N vacancy near the interface of a SiO₂ layer on the polar faces of Al₀.₂₅Ga₀.₇₅N, 5.9 Å into the Al0.25Ga0.75N from interface 2, the N face, (000-1), of Al0.25Ga0.75N against SiO2, total charge +2, reaction: H in the N vacancy → the vacancy + H on a nearby anion / r²SCAN (remark: one path at one site in one model; the products have a lower arrangement; only H's modes are counted; not checked against measurements) / ΔE_ZPE‡ (forward, H) -0.001 eV / ΔZPE of the forward barrier for D -0.001 eV / zero-point vibrational energy correction to the reverse activation barrier, ordinary hydrogen (¹H) -0.152 eV / zero-point correction to the reverse barrier with deuterium -0.108 eV / reaction-energy shift from zero-point motion for ¹H 0.151 eV / ZPE correction to the reaction energy (D) 0.107 eV
vanadium(III) nitride (VN) [P6̄m2], vacancy-mediated migration of Au, replacing nitrogen, with a nitrogen-site vacancy as its partner / PBEsol on r²SCAN geometries (remark: not checked against measurements) / Eb(solute–vacancy), with Eb > 0 for attraction 1.13 eV
gallium zinc oxide (amorphous, 5 Ga per 1 Zn), O atom (bonded to 1 Ga and 2 Zn; to 2 Ga and 2 Zn without the defect; 2.48 Å from the defect) at an O vacancy holding one H (charge +1; as H on metal; the missing O was bonded to 2 Ga and 1 Zn; nearest metals Ga at 1.8 Å, Ga at 2.2 Å, Zn at 2.4 Å, Ga at 2.9 Å and Ga at 3.1 Å) / r²SCAN (remark: such values missed their lab check; a learned potential made the glass) / C_Q(¹⁷O) 3.68 MHz / quadrupolar asymmetry parameter ηQ 0.38
alpha-aluminum(III) oxide [R3̄c], vacant O site complexed with Ga incorporated on the Al sublattice, charge +1, spin 1/2, about C1 symmetry, nucleus: O with 3 Al at 1.84 to 1.97 Å and 1 Ga at 1.90 Å, 1.9 Å from the atom with the most spin / r²SCAN on HSE06 geometries (remark: this charge is never the stable one) / ¹⁷O CQ 2.84 MHz / Voronoi spin population of the atom 0.033 electrons
rutile germanium(IV) oxide, F incorporated on the O sublattice complexed with Al incorporated on the Ge sublattice, charge 0, atom: Al with 5 O at 1.82 to 1.90 Å and 1 F at 1.94 Å, part of the defect / HSE06 ΔSCF on r²SCAN geometries (remark: such values missed their lab check, which had only other elements) / Al 2p binding energy minus that of aluminum substituting for germanium in charge state -1 0.75 eV
indium gallium oxide (amorphous, 1 In per 5 Ga), O atom (bonded to 1 In and 2 Ga; 3.81 Å from the defect) at an O vacancy holding one H (charge +1; as H on metal; the missing O was bonded to 3 Ga; nearest metals Ga at 1.8 Å, Ga at 1.9 Å, Ga at 2.2 Å, Ga at 3.6 Å and Ga at 3.8 Å) / LAK on r²SCAN geometries (remark: such values missed their lab check; a learned potential made the glass) / C_Q(¹⁷O) 4.49 MHz
α-cristobalite SiO2(101) with 4.9 single silanols per nm², band of the bend of OH bonded to Si (mixed with the Si-O stretch of OH bonded to Si; motion of the slab's own bonds; the 3rd highest in wavenumber of 3 such; 2 modes per cell) at the reacting site before the step Hf-O-H* + HfCl4 → Hf-O-HfCl3* + HCl (earlier: HfCl4 binds at O-H and loses Cl as HCl, then H2O replaces the grafted group's Cl with OH, releasing HCl (three times)), 1.6 nm² cell / GGA-PBEsol (remark: not checked against measurements; rough, from few k-points) / IR intensity per cell summed over both in-plane directions 150 km/mol
NH₃-assisted oxidation by H₂O₂ in water of the Si-Ge bond in a SiH(GeH₃)₂-GeH₃ cluster representing SiGe, 3 extra waters included explicitly, relative to the preassociated etchant at 1 M, multistep oxidation path / B3LYP-D4/C-PCM (remark: this method missed its lab check; ωB97M-V's barriers for Ge and SiGe are far above those from measured etch rates) / Gibbs energy change at 25 °C on going from the structure at the foot of the ωB97M-V barrier to the one at its top 82.1 kJ mol⁻¹
the aqueous cleavage of the Ge-H bond of GeH2(SiH3)-H (a cluster model of SiGe) by OH⁻ with N(CH3)4⁺, 3 further explicit waters, etchant at 1 mol/L, its parts already together, an alternative to the lowest path found, associative path / PBE0-D3(BJ)/SMD//B3LYP-D4 (remark: this method missed its lab check; ωB97M-V's barriers for Ge and SiGe are far above those from measured etch rates) / ΔG‡ at 25 °C (maximum rise in G from the reactants or any prior minimum) 113.9 kJ mol⁻¹
Mo₃Al [Pm3̄n], C bound to the Al vacancy, C coordinated by 6 Mo / r²SCAN / nearest C–Mo separation 2.19 angstrom / distance from C to the nearest ideal Al lattice site (vacant) 0.78 angstrom
association complex formed by RuCl₂(CO)₃ and Zn(C₂H₅)₂ in the gas phase before they exchange ligands to yield Ru(C₂H₅)Cl(CO)₃ and Zn(C₂H₅)Cl, total electron spin 0 / ωB97X-D3(BJ) / ΔS(298 K, 1 bar) relative to separated reactants -193.1 J/(mol K) / d(Ru–C) of the additional bond between the reactants 2.69 angstrom / Mayer bond order (MBO) of the additional Ru–C bond linking the reactants 0.20 / d(Ru–H) of the additional bond between the reactants 1.89 angstrom / Mayer bond order (MBO) of the additional Ru–H bond linking the reactants 0.20 / Hirshfeld partial charge summed over the first reactant's atoms 0.04 e
titanium(III) nitride (TiN) [Fm3̄m], (100) cleavage through a layer of substitutional S on N sites, 1 S per 4 primitive 2D cells (2.79 nm⁻²), neutral cell, cleavage plane between layers 2.12 Å apart, both faces expose Ti and N / PBEsol on rescaled r²SCAN geometries (remark: not checked against measurements) / change in relaxed work of separation per S atom (bulk-to-surface segregation energy, negative if embrittling) -3.42 eV / relative change in relaxed cleavage energy compared with the pristine crystal -52.0 % / relaxed cleavage energy (sum over both faces) 1.429 J m⁻²